Simulation summary

Task: estimate the LAK on r²SCAN geometries result for an O atom (bonded to 3 In; 3.41 Å from the defect) at an O vacancy holding two H (charge 0; as two H on metals; the missing O was bonded to 2 Ga and 1 Zn; nearest metals Ga at 1.9 Å, Zn at 2.1 Å, Ga at 2.5 Å, Ga at 3.1 Å and Zn at 3.4 Å) in amorphous InGaZnO4 (remark: such values missed their lab check; a learned potential made the glass).
Answer: quadrupole coupling C_Q of ¹⁷O 4.27 MHz

Q: What does DFT (r2SCAN) give for an O atom (bonded to 3 In and 1 Ga; 2.89 Å from the defect) at interstitial H (charge +1; as a hydroxyl; nearest metals In at 2.6 Å, In at 2.7 Å, In at 2.8 Å, Ga at 3.0 Å and In at 3.2 Å) in amorphous In-Ga-Zn-O (In:Ga:Zn = 10:1:1) (remark: such values missed their lab check; a learned potential made the glass)?
A: The quadrupole coupling C_Q of ¹⁷O is -2.35 MHz and the field-gradient asymmetry η is 0.36.

Task: estimate the LAK on r²SCAN geometries result for an O atom (bonded to 3 In; to 4 In without the defect; 3.04 Å from the defect) at an O vacancy holding one H (charge -1; as H on metal; the missing O was bonded to 3 In and 1 Zn; nearest metals Ga at 1.6 Å, In at 1.7 Å, In at 2.4 Å, Zn at 3.0 Å and In at 3.6 Å) in amorphous In-Ga-Zn oxide (In:Ga:Zn = 2:1:1) (remark: such values missed their lab check; a learned potential made the glass; metals trap two of the electrons, and in HSE06 such forms are almost never as stable as charge +1).
Answer: quadrupole coupling C_Q of ¹⁷O -5.01 MHz

Task: estimate the HSE06 on r²SCAN geometries result for an O atom (bonded to 1 In, 2 Ga and 1 Zn; to 1 In and 2 Ga without the defect; 4.00 Å from the defect) at an O vacancy holding one H (charge -1; as H on metal; the missing O was bonded to 2 Ga and 1 Zn; nearest metals Ga at 1.6 Å, Zn at 2.0 Å, In at 3.0 Å, Zn at 3.2 Å and Zn at 3.4 Å) in amorphous In-Ga-Zn oxide (In:Ga:Zn = 1:1:2) (remark: such values missed their lab check; a learned potential made the glass; it may ionize in a larger cell; metals trap two of the electrons, and in HSE06 such forms are almost never as stable as charge +1; includes a lasting rearrangement of the glass; the sign means little, as η is near 1).
Answer: quadrupole coupling C_Q of ¹⁷O -4.08 MHz